Computed values

r2SCAN run on C2Ga2Ta5Ti [Amm2, No. 38] finished: θ_D^el = 401.0 K
PET-OMAD-S (machine-learned potential) run on Hf2O [P-3m1, No. 164] finished: stiffness matrix element C44 = 99.52 GPa, ν_VRH = 0.274, v_L (polycrystal) = 4.541 km s⁻¹, polycrystalline shear wave velocity = 2.535 km s⁻¹, θ_D^el = 340.7 K
PBEsol run on Ti5Cu4Al [P4/mmm] finished: heat of formation = -0.14 eV atom⁻¹
r2SCAN run on Al2Se3 [Pna21, No. 33], uniaxial ε_[100] = +1.6%, ε_⊥ = 0 finished: directionally averaged hole effective mass (harmonic mean) = 0.386 m_e, E_strained − E_unstrained = 1.799 meV atom⁻¹, uniaxial stress σ (positive in tension) = 1.673 GPa
PBEsol run on Ag8Al [C2/m, No. 12] finished: imaginary part of the refractive index at 193 nm = 1.387
r2SCAN run on Al2BiLuO6 [P4/mmm, No. 123] finished: calculated smallest direct gap = 3.679 eV
r2SCAN run on Zr3NiLiCuAl3 [P-62c], at 6 GPa finished: V/N = 15.8 Å3/atom
r2SCAN run on MgZn4STe4 [I-4m2], +3% uniaxial strain along [110] finished: V/N = 27.7 Å3/atom
HSE06 run on AlGePt5 [P4/mmm, No. 123] finished: calculated E_gap = 0.00 eV
GAM run on CoIrPdY4 [P2/m, No. 10] finished: heat of formation = -0.19 eV atom⁻¹
r2SCAN run on TiNbCo4 [P4122] (remark: doubtful) finished: V/N = 12.7 Å3/atom
PET-OMAD-S (machine-learned potential) run on Ba2Zn2Pb [C2/c] (remark: without LO-TO splitting) finished: ω_max(Γ) = 134 1/cm